DFT results

Mg3ZnO4 (space group Pm) was studied in PBEsol, where its mean distance from Zn to its 4 nearest neighbours equals 1.988 Å and its mean distance from Mg to its 4 nearest neighbours equals 1.973 Å.
Within HSE06, ZnCdGaNO2 (space group P21) is found to have a mean distance from Zn to its 4 nearest neighbours of 2.014 Å and a mean distance from Cd to its 4 nearest neighbours of 2.238 Å.